Calculated properties

DFT (LDA) run on tetragonal ordered Sc0.5Al0.5N in #123, neutral scandium vacancy, periodic cell with 64 atoms (remark: doubtful: the moment doesn't fit the electron count, so bands are partly filled on this k-mesh) finished: net spin moment of the cell = 0.608 μB, largest spin moment on one atom = 0.153 μB
DFT (PBEsol) run on vacancy-ordered double perovskite Cs2SnBr6, neutral cesium vacancy, periodic cell with 36 atoms (remark: doubtful) finished: net spin moment of the cell = 0.960 μB
DFT (r2SCAN) run on hexagonal AlBNP in #187, titanium at the aluminum position, 25% Ti-doped, at a (0001) biaxial strain of +1.5% (ordered structure's axes) (remark: doubtful) finished: net spin moment of the cell = 0.151 μB, largest spin moment on one atom = 0.020 μB
DFT (PBEsol) run on trigonal Mg3Cd3SeTe5 in #156, neutral cadmium antisite on the tellurium site (site 1 of 5), periodic cell with 36 atoms (remark: doubtful) finished: net spin moment of the cell = 0.445 μB, largest spin moment on one atom = 0.046 μB